Calculated properties

| compound | symmetry | method | absorption of a small sphere in water (400 to 700 nm) [μm²/μm³] | absorption of a small sphere in water (700 to 1350 nm) [μm²/μm³] |
|---|---|---|---|---|
| Hf4RhAg | P4/mmm | r2SCAN meta-GGA | 13 | 5.6 |
| magnesium palladium silicide MgPd₆Si₄ | P6̄m2 | r2SCAN meta-GGA | 16 | 5.3 |
| tantalum palladium telluride Ta₂PdTe₅ | Cmcm | r2SCAN+rVV10 | 13 | 4.9 |
| ScZr2Ni3Al3 | Amm2 | r2SCAN meta-GGA | 13 | 4.0 |
| strontium niobium oxide Sr₂Nb₅O₉ | P4/mmm | r2SCAN meta-GGA | 20 | 9.4 |
| BaCu₂Zn₅ intermetallic | Immm | r2SCAN meta-GGA | 19 | 2.9 |
| Fe7Pt | Im-3m | r2SCAN meta-GGA | 15 | 5.4 |
| MgPd5Al6 | Cmmm | r2SCAN meta-GGA | 21 | 7.3 |